Computed values

formula & symmetry & method & remark & magnetic moment [Bohr magnetons per atom] \\
\hline
Ni6SnSb & Pmmn & DFT-r2SCAN & - & 0.0 \\
NaLa12Sn2VO24 & P1 & DFT-r2SCAN & - & 0.0 \\
MnCo5Al6 & Cmmm & DFT-r2SCAN & - & 0.1 \\
HfMgY$_{2}$Te$_{6}$ & #162 & r2SCAN+rVV10 & - & 0.0 \\
MgV2O4(OH)2 & Pnma & DFT-r2SCAN & the magnetic order is undecided & 0.0 \\
CuO2 & Pnnm & r2SCAN+rVV10 & - & 0.0 \\
Al$_{3}$Y$_{5}$C$_{4}$ & #127 & DFT-r2SCAN & - & 0.0 \\
Ti$_{9}$GeO$_{20}$ & #82 & r2SCAN+U & - & 0.0 \\
Hf$_{2}$N$_{2}$Te & #131 & DFT-r2SCAN & - & 0.0 \\
ThPt12 & I4/mmm & DFT-r2SCAN & - & 0.0 \\
ordered CaHf$_{1.5}$Zr$_{0.5}$C$_{2}$O & #51 & DFT-r2SCAN & - & 0.0 \\
Zr$_{57}$O$_{23}$ & #150 & DFT-r2SCAN & - & 0.0 \\
Pd$_{5}$Rh$_{8}$Nb$_{3}$ & #12 & DFT-r2SCAN & - & 0.0 \\
Zr19N20 & I4/m & DFT-r2SCAN & - & 0.0 \\
ordered In$_{0.5}$Ga$_{0.5}$O$_{2}$H & #11 & HSE06+D3 & - & 0.0 \\
GeO$_{2}$ (germanium oxide) & #87 & DFT-r2SCAN & - & 0.0 \\
Al$_{2}$CaP$_{2}$ & #194 & r2SCAN+rVV10 & - & 0.0 \\
Lu7GeNb7WO32 & P1 & DFT-r2SCAN & - & 0.0 \\
Ni$_{4}$Sm$_{3}$Si$_{4}$I & #119 & DFT-r2SCAN & 4f moments left out & 0.0 \\
HfTaC2 & P4/nmm & DFT-r2SCAN & - & 0.0 \\
Be$_{2}$Y & #191 & DFT-r2SCAN & - & 0.0 \\
Al$_{5}$Ni$_{2}$Ge & #11 & DFT-r2SCAN & - & 0.0 \\
Sn$_{2}$Na$_{4}$Si$_{3}$O$_{12}$ & #167 & DFT-r2SCAN & - & 0.0 \\
Sn$_{8}$Zn$_{8}$Cu$_{15}$NaS$_{32}$ & #81 & r2SCANh & - & 0.0 \\
Li2IrB2 & P4/mbm & DFT-r2SCAN & - & 0.0 \\
InAl11O17 & P63/mmc & DFT-r2SCAN & - & 0.0 \\
CdSHCl & #186 & r2SCAN+rVV10 & - & 0.0 \\
Sc2CrO6 & I-42m & DFT-r2SCAN & - & 0.0 \\
IrSiAsP & #14 & DFT-r2SCAN & - & 0.0 \\
WTa$_{7}$Li$_{7}$O$_{24}$ & #146 & DFT-r2SCAN & - & 0.0 \\
Ti$_{3}$Zr$_{2}$N$_{6}$ & #12 & DFT-r2SCAN & - & 0.0 \\
NaGdIn11Al3F24 & Cmmm & DFT-r2SCAN & the magnetic order is undecided & 0.2 \\